First-principles data

formula, symmetry, system, method, remark, formation enthalpy [eV atom⁻¹]
silver cadmium aluminum sulfide AgCd₂AlS₄, #121, -, vdW-DF2, doubtful: it includes the strain energy of another functional's geometry, -0.86
Sc-Ni-Al compound ScNi₂Al₂, #129, -, SevenNet-0 (machine-learned potential), -, -0.58
Au-Ag-In compound AuAg₄In, #65, -, PBEsol, -, -0.08
KRbCo4Se4, Cmmm, -, AM05, doubtful: it includes the strain energy of another functional's geometry, -0.47
InPd4Sb3, Imm2, -, MS-B86bl, doubtful: it includes the strain energy of another functional's geometry, -0.52
ZrHfSe₂Te₂, #6, "atomically thin sheet, 1 layer", r2SCAN+D3(BJ), -, -1.19
W2Te5Se, P1, -, HSE06, doubtful: it includes the strain energy of another functional's geometry, 0.00
HgCd₂SSe₂, #36, -, r2SCAN+D3(BJ)-ATM, -, -0.59